NbP (space group I41md), free-standing 0.67 nm thick (100) film, 4 atomic layers, with 2.6 F atoms/nm² adsorbed in an ordered layer on the top face
functional: RPBE on rescaled r2SCAN geometries
remark: not checked against measurements
adsorption energy per F atom (against ½ F2, negative if bound, without zero-point energy): -4.61 eV

tetragonal TaP (space group I4$_1$md), free-standing 0.57 nm thick (001) film, non-symmetric slab, 4 layers of atoms, tantalum-terminated upper face decorated with ordered fluorine adatoms at an areal density of 9 nm⁻²
functional: r2SCAN meta-GGA
remark: not checked against measurements; for the clean film: magnetic here, unlike the bulk, perhaps spuriously
adsorption energy per F atom (against ½ F2, negative if bound, without zero-point energy): -5.14 eV